Calculated properties

HSE12s run on CNbTi2, (100) surface slab, about 10 Å thick, orientation given in the ordered crystal's axes, with aluminum in place of the outermost titanium finished: density of states within about 0.2 eV of the Fermi energy = 0.542 states/eV per atom
PBEsol run on SrTcO3, (110) film, about 10 Å thick (on the ordered crystal's own axes) finished: CBM depth below vacuum = 3.19 eV
PBEsol run on AgBa4Zn (space group P4/mmm) finished: c33 = 24.62 GPa, c44 = 9.56 GPa, Poisson's ratio from the Hill-averaged bulk and shear moduli = 0.235
PBEsol run on AlInPSb (space group Cm), neutral point defect V_P (site 1 of 4), supercell size: 32 atoms, reference: pure elements finished: defect formation enthalpy ΔHf = 1.95 eV
HSE06 run on Mo4V3W (space group P4/mmm), neutral point defect Vac_V (site 2 of 3), supercell size: 32 atoms, reference: pure elements (remark: doubtful: it includes the strain energy of another functional's geometry) finished: defect formation enthalpy ΔHf = 4.66 eV
PBEsol run on Co7Cu4Ni (space group P3m1), point defect Pt_Co (site 5 of 7), x_Pt = 3.57% finished: density of states within about 0.4 eV of the Fermi energy = 0.849 states/eV per atom, spin polarization near EF = -42.56 %, total spin magnetic moment of the cell = 44.03 μ_B, maximum site-projected spin moment = 1.706 μ_B
r²SCAN+rVV10 run on Ge2NiSr(11-20) surface (space group R-3m), film 8.0 angstroms in thickness finished: density of states within about 0.2 eV of the Fermi energy = 0.567 states/eV per atom
PBEsol run on Rh3Y7 (space group P63mc), neutral point defect V_Y (site 1 of 3), Y-rich case, periodic cell with 40 atoms finished: defect formation enthalpy ΔHf = 2.51 eV
PBEsol+D3 run on ZnAlNO (space group Pca21) finished: computed band gap = 2.36 eV
PBEsol run on BeZn4S3Te2 (space group R3m) finished: computed direct band gap = 0.437 eV
LDA run on Ga4InP5 (space group R3m) finished: electron effective mass = 0.10 m_e
r2SCAN run on Ag2S6TeV3 (space group P-62m), point defect Zn_Ag, 1/6 substitution finished: ΔE_sub = -0.21 eV